Q: What does PET-OMat-S (machine-learned potential) give for Fe8Ir [I4/mmm]?
A: The shear modulus (VRH average) is 84.94 GPa, the Young's modulus E in the Hill approximation is 212.6 GPa, the elastic constant C11 is 217.8 GPa, the elastic constant C12 is 105.6 GPa, the elastic constant C13 is 103.7 GPa and the elastic constant C33 is 221.6 GPa.

Task: estimate the r²SCAN+rVV10 result for Ni2Pt7 [P-31m, trigonal].
Answer: average DOS within approximately ±0.4 eV of the Fermi level 0.904 states/eV per atom, spin polarisation near the Fermi level -28.37 % and maximum local spin moment 1.223 μ_B

Task: estimate the GAM result for the (10-10) surface of AuAg5 [P-62m] (12.9 Å film).
Answer: average DOS within approximately ±0.2 eV of the Fermi level 0.261 states/eV per atom

Task: estimate the LDA result for the (0 1 0) InAuSr surface [Pnma, orthorhombic] (t_film = 4.7 Å).
Answer: computed band gap Eg 0.00 eV